When P_Se in free-standing puckered monolayer SnSe is calculated with HSE06 hybrid DFT (remark: a carrier spreads over the cell; such sites, shapes and spins missed their lab check), the net magnetic moment from spin at q = 0 is 1 Bohr magnetons, the d_NN(P–Sn), q = 0 is 2.60 Å and the atomic charge of P by Bader partitioning, total charge 0 is -1.06 e.
When slip by 1/2[1-11] on the (110) plane in NiAl (Pm-3m) (ε_xx = ε_yy = −2%, with x and y in the plane) is calculated with LDA on r2SCAN geometries (remark: not checked against measurements), the unstable stacking fault energy γ_usf with relaxation only normal to the slip plane is 927 mJ/m² and the generalised stacking fault energy at complete slip, with relaxation restricted to the normal direction is 792 mJ/m².
We ran ωB97X-D3(BJ) on the transition structure for formation of VH(O)Cl₂ and AlH₂Cl via gas-phase ligand exchange of VOCl₃ with AlH₃ (along the singlet reaction coordinate) and found that its imaginary frequency magnitude is 218 cm^-1, its additional inter-reactant V–Al bond distance is 2.69 Å, its Mayer bond index of the additional V–Al bond joining the two reactants is 0.24, its additional inter-reactant O–Al bond distance is 1.85 Å, its Mayer bond index of the additional O–Al bond joining the two reactants is 0.68 and its Hirshfeld fragment charge (first reactant) is -0.20 e.
When the W(100) slab with a single Ag-for-W substitution at 1.5 Å depth is calculated with r2SCAN+rVV10 on rescaled rev-vdW-DF2 geometries (remark: the same calculation in rev-vdW-DF2 missed its lab check on pure metals), the E_sub (Ag replacing W, solid Ag and W as references) is 2.10 eV and the solute segregation energy (zero at the corresponding site 4.6 Å deep, negative where this site is more stable) is -0.66 eV.
When one Ar atom in amorphous Al2SiO5 (at one cell's lowest site, centred 2.45 Å from the nearest atom of the undisturbed glass, closest contact Ar to O 2.71 Å) is calculated with r2SCAN on r2SCAN+rVV10 geometries (remark: not checked against measurements; a learned potential made the glass), the solution energy (relative to the free gas, negative if bound) is 1.05 eV.
We ran RPBE//r2SCAN+rVV10 on the etch reaction ZnO(s) + 2 CF3COOH(g) → Zn(CF3COO)2(g) + H2O(g) of ZnO bulk phase (P63mc) (remark: only r2SCAN+rVV10 has a lab check's verdict) and found that its overall reaction energy, normalized per atom removed is 0.22 eV.
When the gas-phase dissociation AlMe(OEt) → AlMe + OEt is calculated with r2SCAN-D4//ωB97X-D3(BJ) (remark: not checked against measurements; a structure keeps a stray imaginary mode), the bond dissociation energy at 0 K is 3.45 eV.
We ran r2SCAN meta-GGA on interstitial O at the coincidence interface of NiAl(110) with Si-terminated 3C-SiC(111) (1 solute per 1.16 nm², 10:14 surface unit cell match, twist angle 10.9°, SiC strain 1.4% and -0.6%) (remark: not checked against measurements; an idealized interface, with no sites tried inside the SiC; includes a transfer of charge that parted faces wouldn't have) and found that its E_FS^seg, bulk NiAl interstitial site to SiC fracture surface (negative if bound) is -3.36 eV.
When a 5-layer stack of WSe2 in AbA BcB CaC AcA CbC stacking (registry given bottom first, anions in caps) is calculated with rev-vdW-DF2 (remark: not checked against measurements), the V_2 − V_1 (mean electrostatic potential at each layer's atoms, layers numbered from the bottom) is -42.6 mV, the V_3 − V_2 (mean electrostatic potential at each layer's atoms, layers numbered from the bottom) is -52.5 mV, the V_4 − V_3 (mean electrostatic potential at each layer's atoms, layers numbered from the bottom) is -1.7 mV and the V_5 − V_4 (mean electrostatic potential at each layer's atoms, layers numbered from the bottom) is -61.1 mV.
When a Hf atom (bonded to 4 F, and to 2 O of the surface) of intact adsorbed HfF4 on hydroxylated monoclinic HfO₂ (-111) facet with 2.3 terminal OH and 2.3 μ-OH groups per nm² (coverage 0.76 × 10¹⁴ cm⁻²) is calculated with PBEsol ΔSCF on r2SCAN+rVV10 geometries (remark: its lab check passed, but had no case like this; less sure for a transition metal in a compound), the ΔE_B(Hf 4f7/2) relative to the substrate line is 0.93 eV.
When the gas-phase dissociation GaCpMe2⁻ (rearranged) → GaCpMe⁻ (rearranged) + CH3 is calculated with ωB97M-V//ωB97X-D3(BJ) (remark: not checked against measurements), the ΔE of dissociation at 0 K is 1.55 eV.
When the gas-phase reaction Ti(NEt2)(OMe)3 → Ti(NHEt)(OMe)3 + C2H4 is calculated with PBE0-D3(BJ), the absolute value of the TS imaginary frequency is 834 cm^-1, the R_TS(C-H) for bond breaking is 1.733 Å, the R_TS(N-C) for bond breaking is 1.544 Å and the d(N-H) of the forming bond in the transition state is 1.136 Å.
We ran r2SCAN-D4/SMD//B3LYP-D4 on H₃PO₄-facilitated water attack on cluster-modeled SiO₂ (Si(OH)₃-OSi(OH)₃) with Si-O bond rupture in an aqueous medium (microsolvated by 3 extra waters, 1 mol/L etchant, associative route, not the most favorable path found) (remark: this method missed its lab check) and found that its activation free energy at 25 °C (largest rise from the reactants or any earlier minimum) is 89.2 kJ mol⁻¹.
We ran ωB97M-V//ωB97X-D3(BJ) on the gas-phase ion-pair formation e⁻ + WCpH → WCp⁺ + H⁻ + e⁻ (remark: not checked against measurements; a ground state's spin is unsure) and found that its thermochemical threshold at 0 K is 9.06 eV.
When the Al-terminated Al₃Ti(110) slab with Ru substituted at one Al site 1.1 Å below the surface is calculated with RPBE on rescaled rev-vdW-DF2 geometries (remark: the same calculation in rev-vdW-DF2 missed its lab check on pure metals), the E_sub (Ru replacing Al, solid Ru and Al as references) is -0.01 eV and the solute segregation energy (zero at the corresponding site 4.0 Å deep, negative where this site is more stable) is -0.73 eV.
When an adsorbed Rh atom on Rh/Si-terminated RhSi(010) (MnP structure) (non-reconstructed surface) is calculated with RPBE + transition-state theory with r2SCAN vibrations (remark: the same calculation in r2SCAN missed its lab check on pure metals' adatoms; a lower path may exist), the log10 D of the defect itself, not weighted by its concentration, in cm²/s at 300 °C across [100] is -19.7, the lg(δD) for surface mass transport, δD in cm³/s, T = 100 °C, across [100], stoichiometric crystal is -42.3, the lg(δD) for surface mass transport, δD in cm³/s, T = 300 °C, across [100], stoichiometric crystal is -30.5 and the lg(δD) for surface mass transport, δD in cm³/s, T = 400 °C, across [100], stoichiometric crystal is -27.2.